Calculated properties

r²SCAN+rVV10 predicts that the Rh_{Cd} defect in wurtzite CdSe (P63mc) has a Bader charge of the Rh atom (defect charge +2) of 0.41 e, a Bader charge of the Rh atom (defect charge +1) of 0.43 e and a Bader charge of the Rh atom (defect charge 0) of 0.45 e.

DFT (r2SCAN) gives Rh on Al's site in Ga3AlP4 (P-43m) (an ordered alloy) a Bader charge of the Rh atom (defect charge +2) of 0.02 e and a Bader charge of the Rh atom (defect charge +1) of 0.03 e.